At the LDA level, P substituting for As in wurtzite AlAs (P63mc) (1 in 24) (remark: doubtful: it includes the strain energy of another functional's geometry) shows an energy of substitution of -0.2 eV.
According to SevenNet-0+D3(BJ) (machine-learned potential), N at the O position (N_O) (next to 6 Mg) in Mg6CdZnO8 (P4/mmm) (1 in 16) has an energy of substitution of 4.5 eV.
According to r²SCAN, vanadium at the Mo position in tetragonal Sr2ZnMoO6 (1 in 4) has an energy of substitution of 1.0 eV.
According to PBE+D3(BJ), Cd at the In position (Cd_In) (site 1 of 3) in InGaSb2 (P1) (1 in 6) (remark: doubtful: it includes the strain energy of another functional's geometry) has an energy of substitution of 0.5 eV.